Relaxed structures from a DFT study of Cr on Ga's site at the As core of the Lomer edge dislocation in GaAs (F-43m)

They can include metastable forms and reference structures, such as a clean host or a free molecule. Learned potentials proposed many of the starting structures, and made any amorphous part.

The defect in the dipole's cell (As280CrGa279, charge +1, net moment 3.8 μB), relaxed in r2SCAN:
560
Lattice="19.9079 -20.1493 -2.0116 19.9108 20.1493 1.9971 0 0 16.0337" pbc="T T T"
Ga 19.938 -18.003 -0.008
As 22.036 -16.567 -0.01
As 18.058 -16.512 -0.009
Ga 20.439 -12.252 -0.01
Ga 24.432 -12.289 -0.011
Ga 16.544 -12.141 -0.008
Ga 12.626 -11.979 -0.006
As 26.511 -10.891 -0.011
As 18.531 -10.754 -0.009
As 22.454 -10.817 -0.011
As 10.606 -10.676 -0.005
As 14.634 -10.678 -0.008
Ga 8.626 -6.67 -0.002
Ga 12.601 -6.675 -0.007
Ga 16.507 -6.562 -0.008
Ga 20.378 -6.478 -0.01
Ga 24.387 -6.475 -0.011
Ga 28.477 -6.389 -0.013
Ga 32.584 -6.388 -0.012
As 10.616 -5.362 -0.004
As 6.72 -5.221 -0.001
As 14.509 -5.225 -0.006
As 18.366 -5.036 -0.007
As 22.329 -5.03 -0.009
As 26.367 -4.985 -0.012
As 34.69 -4.977 -0.012
As 30.533 -4.868 -0.013
Ga 9.398 -1.239 -0.004
Ga 11.834 -1.241 -0.003
Ga 5.546 -0.822 -0.002
Ga 15.693 -0.822 -0.005
Ga 1.533 -0.742 -0.001
Ga 19.724 -0.731 0.001
Ga 23.783 -0.688 0.003
Ga 27.857 -0.671 -0.031
Ga 37.317 -0.698 -0.014
Ga 33.226 -0.622 -0.011
As 19.547 -19.403 1.996
Ga 18.284 -15.097 1.994
Ga 22.254 -15.144 1.994
As 20.323 -13.675 1.994
As 24.344 -13.743 1.993
As 16.468 -13.518 1.996
Ga 18.536 -9.361 1.995
Ga 22.46 -9.371 1.994
Ga 26.504 -9.401 1.993
Ga 10.61 -9.332 1.998
Ga 14.63 -9.332 1.995
As 8.605 -8.011 2.002
As 12.622 -8.018 1.997
As 16.582 -7.932 1.996
As 20.477 -7.901 1.995
As 24.469 -7.934 1.994
As 28.515 -7.884 1.993
Ga 10.612 -4.031 2
Ga 6.837 -3.86 2.003
Ga 14.393 -3.862 1.997
Ga 18.174 -3.623 1.996
Ga 22.146 -3.601 1.995
Ga 26.244 -3.532 1.994
Ga 34.826 -3.521 1.992
Ga 30.53 -3.377 1.993
As 8.789 -2.514 1.999
As 12.442 -2.517 2.003
As 5.112 -2.213 2.002
As 16.122 -2.215 1.999
As 20.066 -2.149 1.997
As 24.079 -2.132 1.996
As 36.986 -2.117 1.99
As 28.254 -2.047 1.994
As 32.824 -2.027 1.992
Ga 8.182 1.906 2
Ga 13.051 1.904 2.001
Ga 4.048 2.097 2.002
Ga 17.192 2.098 1.999
Cr 24.972 2.114 1.985
Ga 21.243 2.195 1.998
Ga 35.904 2.208 1.989
Ga 28.724 2.645 1.992
Ga 32.226 2.692 1.992
As 10.617 3.099 2.001
As 6.237 3.462 2
As 14.997 3.459 2.002
As 19.109 3.591 2
As 23.079 3.756 2.001
As 26.646 3.84 1.993
As 34.257 3.935 1.99
As 30.461 4.26 1.992
Ga 8.6 7.712 2
Ga 12.631 7.712 2
Ga 16.702 7.863 2.001
Ga 20.684 7.917 1.999
Ga 24.588 8.017 1.997
Ga 28.499 8.166 1.994
As 10.616 9.235 2
As 14.625 9.261 2
As 18.673 9.345 2
As 22.602 9.403 1.998
As 26.5 9.479 1.996
Ga 24.634 13.589 1.997
Ga 16.758 13.681 2
Ga 20.764 13.674 1.999
As 18.817 15.123 1.998
As 22.777 15.114 1.997
Ga 19.945 -18.004 4
As 22.04 -16.567 3.998
As 18.068 -16.512 3.999
Ga 20.44 -12.252 3.998
Ga 24.433 -12.289 3.997
Ga 16.544 -12.142 3.999
Ga 12.624 -11.982 3.998
As 26.512 -10.891 3.998
As 18.531 -10.754 3.999
As 22.454 -10.817 3.998
As 10.603 -10.683 3.997
As 14.632 -10.68 3.998
Ga 8.626 -6.67 4.006
Ga 12.601 -6.675 4.001
Ga 16.507 -6.563 4
Ga 20.378 -6.478 3.999
Ga 24.387 -6.475 3.999
Ga 28.477 -6.389 3.999
Ga 32.584 -6.388 3.998
As 10.617 -5.362 4.004
As 6.721 -5.221 4.007
As 14.509 -5.225 4.002
As 18.366 -5.037 4
As 22.328 -5.03 3.999
As 26.367 -4.985 3.999
As 34.69 -4.977 3.997
As 30.533 -4.867 3.999
Ga 9.398 -1.239 4.004
Ga 11.834 -1.242 4.005
Ga 5.546 -0.822 4.006
Ga 15.692 -0.823 4.002
Ga 1.533 -0.741 4.007
Ga 19.722 -0.733 3.993
Ga 23.78 -0.688 3.988
Ga 27.85 -0.668 4.017
Ga 37.316 -0.697 3.993
Ga 33.225 -0.621 3.994
As 7.745 0.524 4.004
As 13.492 0.521 4.006
As 3.67 0.694 4.006
As 17.573 0.693 4.002
As 21.62 0.758 3.99
As 25.725 0.788 3.956
As 35.422 0.818 3.994
As 29.283 1.321 3.997
As 31.765 1.345 3.995
Ga 10.615 4.628 4.005
Ga 6.402 4.905 4.004
Ga 14.825 4.904 4.005
Ga 18.875 5.01 4.005
Ga 22.804 5.11 4.01
Ga 26.64 5.278 3.977
Ga 34.364 5.306 3.993
Ga 30.508 5.569 3.99
As 8.581 6.206 4.005
As 12.648 6.206 4.005
As 16.786 6.408 4.006
As 20.777 6.512 4.017
As 24.654 6.647 4.005
As 28.487 6.815 3.986
As 32.519 6.831 3.991
Ga 10.619 10.739 4.005
Ga 14.639 10.75 4.005
Ga 18.677 10.787 4.006
Ga 22.601 10.794 4.004
Ga 26.507 10.823 4
As 16.67 12.222 4.005
As 24.557 12.221 4.002
As 12.63 12.266 4.005
As 20.662 12.252 4.004
Ga 22.973 16.525 4.002
Ga 19.005 16.554 4.002
As 21.086 18.003 4.001
As 19.548 -19.403 6.004
Ga 18.289 -15.096 6.003
Ga 22.256 -15.144 6.003
As 20.326 -13.674 6.003
As 24.346 -13.743 6.002
As 16.474 -13.517 6.005
Ga 18.536 -9.361 6.004
Ga 22.459 -9.372 6.002
Ga 26.504 -9.401 6.002
Ga 10.608 -9.338 6.003
Ga 14.629 -9.334 6.003
As 8.606 -8.012 6.011
As 12.621 -8.021 6.003
As 16.581 -7.933 6.004
As 20.476 -7.901 6.004
As 24.468 -7.935 6.003
As 28.515 -7.885 6.003
Ga 10.613 -4.031 6.008
Ga 6.838 -3.86 6.011
Ga 14.392 -3.864 6.006
Ga 18.174 -3.621 6.002
Ga 22.144 -3.59 5.996
Ga 26.237 -3.529 6.004
Ga 34.826 -3.52 6
Ga 30.539 -3.379 6.007
As 8.79 -2.514 6.006
As 12.442 -2.517 6.011
As 5.113 -2.213 6.011
As 16.12 -2.216 6.006
As 20.063 -2.141 6
As 24.078 -2.112 6
As 28.252 -2.052 6.018
As 36.986 -2.116 5.998
As 32.826 -2.024 6
Ga 8.183 1.906 6.009
Ga 13.048 1.904 6.009
Ga 4.051 2.096 6.011
Ga 17.185 2.095 6.005
Ga 21.207 2.15 6
Ga 25.145 2.19 5.966
Ga 35.918 2.206 5.997
Ga 28.79 2.672 5.991
Ga 32.255 2.681 5.999
As 10.617 3.1 6.009
As 6.239 3.462 6.008
As 14.995 3.458 6.009
As 19.105 3.582 6.006
As 23.079 3.646 5.985
As 26.769 3.93 5.996
As 34.277 3.934 5.999
As 30.519 4.275 5.998
Ga 8.601 7.712 6.009
Ga 12.632 7.712 6.009
Ga 16.704 7.861 6.011
Ga 20.684 7.918 6.021
Ga 24.592 8.019 6.009
Ga 28.494 8.157 5.992
As 10.617 9.235 6.009
As 14.627 9.26 6.01
As 18.673 9.346 6.015
As 22.603 9.402 6.009
As 26.502 9.48 6.005
Ga 24.635 13.589 6.006
Ga 16.759 13.681 6.009
Ga 20.765 13.675 6.008
As 18.817 15.123 6.007
As 22.778 15.114 6.006
Ga 19.946 -18.004 8.008
As 22.04 -16.567 8.007
As 18.069 -16.511 8.008
Ga 20.441 -12.252 8.007
Ga 24.433 -12.289 8.006
Ga 16.547 -12.14 8.009
Ga 12.629 -11.979 8.011
As 26.513 -10.891 8.006
As 18.533 -10.752 8.009
As 22.455 -10.817 8.006
As 10.612 -10.674 8.012
As 14.637 -10.677 8.009
Ga 8.628 -6.67 8.015
Ga 12.599 -6.68 8.009
Ga 16.507 -6.563 8.008
Ga 20.379 -6.473 8.005
Ga 24.384 -6.474 8.006
Ga 28.474 -6.388 8.006
Ga 32.585 -6.389 8.008
As 10.618 -5.362 8.013
As 6.723 -5.221 8.015
As 14.507 -5.228 8.01
As 18.365 -5.034 8.007
As 22.33 -5.022 8.004
As 26.362 -4.983 8.008
As 34.689 -4.975 8.004
As 30.532 -4.868 8.009
Ga 9.396 -1.24 8.012
Ga 11.832 -1.242 8.014
Ga 5.546 -0.822 8.015
Ga 15.685 -0.824 8.01
Ga 1.534 -0.742 8.016
Ga 19.704 -0.74 8.008
Ga 23.737 -0.697 8.006
Ga 37.317 -0.698 8.002
Ga 27.831 -0.63 8.005
Ga 33.228 -0.622 8.004
As 7.745 0.524 8.012
As 13.488 0.521 8.014
As 3.671 0.694 8.015
As 17.563 0.692 8.011
As 21.597 0.749 8.007
As 25.63 0.817 7.998
As 35.424 0.819 8.002
As 29.28 1.344 8.003
As 31.766 1.345 8.004
Ga 10.617 4.628 8.013
Ga 6.403 4.905 8.013
Ga 14.83 4.902 8.013
Ga 18.885 5.004 8.011
Ga 22.855 5.049 8.002
Ga 26.675 5.302 8.004
Ga 34.37 5.306 8.003
Ga 30.522 5.574 8.003
As 8.582 6.206 8.013
As 12.652 6.205 8.013
As 16.795 6.404 8.014
As 20.815 6.475 8.011
As 24.665 6.634 8.008
As 28.512 6.835 8.005
As 32.531 6.837 8.002
Ga 10.619 10.739 8.014
Ga 14.64 10.75 8.014
Ga 18.677 10.786 8.018
Ga 22.604 10.793 8.013
Ga 26.51 10.822 8.011
As 16.671 12.222 8.015
As 24.559 12.221 8.01
As 12.631 12.266 8.014
As 20.664 12.252 8.013
Ga 22.973 16.526 8.01
Ga 19.005 16.555 8.01
As 21.087 18.003 8.009
As 19.548 -19.403 10.013
Ga 18.289 -15.097 10.012
Ga 22.256 -15.144 10.011
As 20.326 -13.675 10.011
As 24.346 -13.743 10.01
As 16.473 -13.517 10.013
Ga 18.537 -9.357 10.013
Ga 22.458 -9.371 10.011
Ga 26.503 -9.401 10.01
Ga 10.609 -9.337 10.021
Ga 14.63 -9.333 10.015
As 8.607 -8.012 10.019
As 12.621 -8.021 10.017
As 16.582 -7.931 10.014
As 20.478 -7.895 10.012
As 24.467 -7.934 10.011
As 28.514 -7.885 10.01
Ga 10.612 -4.031 10.017
Ga 6.837 -3.861 10.02
Ga 14.39 -3.865 10.013
Ga 18.171 -3.624 10.013
Ga 22.141 -3.595 10.012
Ga 26.23 -3.526 10.01
Ga 34.826 -3.521 10.009
Ga 30.532 -3.37 10.009
As 8.789 -2.515 10.015
As 12.441 -2.517 10.02
As 5.113 -2.213 10.019
As 16.118 -2.216 10.015
As 20.058 -2.145 10.014
As 24.07 -2.116 10.012
As 36.986 -2.116 10.007
As 28.23 -2.029 10.01
As 32.825 -2.024 10.008
Ga 8.183 1.906 10.017
Ga 13.047 1.904 10.018
Ga 4.051 2.096 10.019
Ga 17.183 2.094 10.015
Ga 21.198 2.145 10.014
Ga 25.131 2.206 10.012
Ga 35.919 2.206 10.006
Ga 28.79 2.678 10.01
Ga 32.256 2.681 10.008
As 10.617 3.1 10.017
As 6.239 3.462 10.017
As 14.994 3.458 10.019
As 19.102 3.581 10.017
As 23.073 3.641 10.015
As 26.769 3.933 10.011
As 34.278 3.934 10.007
As 30.522 4.277 10.009
Ga 8.602 7.711 10.018
Ga 12.634 7.711 10.018
Ga 16.709 7.859 10.017
Ga 20.701 7.895 10.016
Ga 24.592 8.009 10.014
Ga 28.506 8.169 10.011
As 10.618 9.234 10.017
As 14.631 9.257 10.017
As 18.686 9.333 10.017
As 22.607 9.397 10.015
As 26.502 9.474 10.013
Ga 24.636 13.59 10.014
Ga 16.757 13.683 10.016
Ga 20.766 13.676 10.015
As 18.817 15.124 10.015
As 22.779 15.114 10.014
Ga 19.945 -18.004 12.017
As 22.04 -16.567 12.015
As 18.068 -16.512 12.016
Ga 20.439 -12.252 12.016
Ga 24.432 -12.289 12.014
Ga 16.544 -12.141 12.017
Ga 12.624 -11.983 12.023
As 26.512 -10.892 12.014
As 18.532 -10.753 12.016
As 22.453 -10.817 12.014
As 10.603 -10.683 12.027
As 14.632 -10.68 12.019
Ga 8.626 -6.67 12.024
Ga 12.601 -6.675 12.019
Ga 16.508 -6.561 12.018
Ga 20.38 -6.473 12.018
Ga 24.384 -6.474 12.015
Ga 28.475 -6.388 12.013
Ga 32.585 -6.389 12.011
As 10.617 -5.362 12.021
As 6.721 -5.221 12.024
As 14.509 -5.224 12.019
As 18.366 -5.033 12.019
As 22.33 -5.021 12.02
As 26.363 -4.983 12.012
As 34.69 -4.977 12.012
As 30.533 -4.868 12.01
Ga 9.396 -1.24 12.021
Ga 11.832 -1.242 12.022
Ga 5.546 -0.822 12.023
Ga 15.685 -0.824 12.019
Ga 1.534 -0.742 12.024
Ga 19.704 -0.74 12.02
Ga 23.738 -0.697 12.017
Ga 37.318 -0.698 12.011
Ga 27.831 -0.63 12.015
Ga 33.228 -0.622 12.013
As 7.745 0.524 12.021
As 13.488 0.521 12.023
As 3.671 0.694 12.023
As 17.564 0.692 12.021
As 21.597 0.749 12.021
As 25.631 0.816 12.025
As 35.424 0.819 12.01
As 29.28 1.343 12.015
As 31.767 1.344 12.013
Ga 10.617 4.628 12.022
Ga 6.403 4.905 12.021
Ga 14.83 4.902 12.023
Ga 18.886 5.004 12.022
Ga 22.855 5.049 12.028
Ga 26.675 5.302 12.018
Ga 34.37 5.306 12.012
Ga 30.522 5.574 12.015
As 8.582 6.206 12.022
As 12.652 6.205 12.022
As 16.795 6.404 12.022
As 20.815 6.475 12.022
As 24.666 6.634 12.019
As 28.512 6.835 12.016
As 32.531 6.837 12.013
Ga 10.619 10.738 12.021
Ga 14.641 10.748 12.02
Ga 18.678 10.786 12.016
Ga 22.604 10.793 12.017
Ga 26.51 10.822 12.016
As 16.671 12.222 12.018
As 24.559 12.221 12.017
As 12.632 12.263 12.021
As 20.664 12.252 12.018
Ga 22.973 16.525 12.018
Ga 19.005 16.555 12.019
As 21.087 18.003 12.017
As 19.547 -19.404 14.021
Ga 18.284 -15.097 14.021
Ga 22.254 -15.144 14.02
As 20.323 -13.675 14.019
As 24.344 -13.743 14.018
As 16.469 -13.518 14.021
Ga 18.536 -9.36 14.02
Ga 22.459 -9.372 14.019
Ga 26.503 -9.401 14.018
Ga 10.61 -9.332 14.026
Ga 14.63 -9.332 14.021
As 8.605 -8.011 14.028
As 12.622 -8.018 14.023
As 16.582 -7.932 14.022
As 20.477 -7.9 14.02
As 24.468 -7.935 14.018
As 28.515 -7.885 14.017
Ga 10.612 -4.031 14.025
Ga 6.837 -3.86 14.029
Ga 14.393 -3.862 14.023
Ga 18.175 -3.62 14.025
Ga 22.146 -3.589 14.028
Ga 26.239 -3.53 14.017
Ga 34.827 -3.522 14.017
Ga 30.54 -3.38 14.012
As 8.789 -2.514 14.024
As 12.442 -2.517 14.028
As 5.112 -2.213 14.027
As 16.121 -2.214 14.024
As 20.064 -2.14 14.027
As 24.079 -2.112 14.024
As 28.254 -2.053 14.001
As 36.986 -2.117 14.016
As 32.827 -2.026 14.017
Ga 8.183 1.906 14.026
Ga 13.048 1.903 14.027
Ga 4.051 2.096 14.028
Ga 17.186 2.095 14.026
Ga 21.209 2.15 14.029
Ga 35.918 2.205 14.015
Ga 28.791 2.671 14.027
Ga 32.256 2.681 14.018
As 10.617 3.099 14.026
As 6.239 3.462 14.025
As 14.995 3.458 14.028
As 19.106 3.582 14.028
As 23.081 3.645 14.045
As 26.771 3.93 14.025
As 34.278 3.934 14.016
As 30.519 4.275 14.02
Ga 8.601 7.711 14.026
Ga 12.632 7.711 14.025
Ga 16.704 7.861 14.024
Ga 20.684 7.917 14.011
Ga 24.592 8.018 14.018
Ga 28.494 8.157 14.029
As 10.617 9.234 14.025
As 14.628 9.259 14.025
As 18.674 9.345 14.019
As 22.604 9.402 14.021
As 26.502 9.479 14.021
Ga 24.635 13.589 14.022
Ga 16.759 13.68 14.023
Ga 20.765 13.675 14.023
As 18.817 15.124 14.022
As 22.778 15.114 14.022
Ga 25.147 2.19 14.055
As 7.745 0.524 16.029
As 13.492 0.521 16.032
As 3.67 0.694 16.032
As 17.574 0.694 16.03
As 21.623 0.759 16.04
As 35.422 0.817 16.019
As 29.285 1.32 16.021
As 31.766 1.345 16.023
Ga 10.615 4.628 16.03
Ga 6.402 4.905 16.03
Ga 14.825 4.904 16.031
Ga 18.876 5.01 16.028
Ga 22.805 5.108 16.021
Ga 26.641 5.278 16.044
Ga 34.364 5.306 16.021
Ga 30.508 5.569 16.028
As 8.58 6.206 16.03
As 12.649 6.206 16.03
As 16.787 6.408 16.03
As 20.779 6.512 16.016
As 24.655 6.646 16.022
As 28.488 6.815 16.035
As 32.52 6.831 16.024
Ga 10.619 10.739 16.029
Ga 14.639 10.75 16.029
Ga 18.677 10.786 16.027
Ga 22.602 10.793 16.026
Ga 26.507 10.823 16.026
As 16.67 12.222 16.028
As 24.557 12.221 16.026
As 12.63 12.266 16.028
As 20.662 12.252 16.027
Ga 22.973 16.525 16.027
Ga 19.005 16.554 16.027
As 21.086 18.003 16.026
As 25.735 0.783 16.061
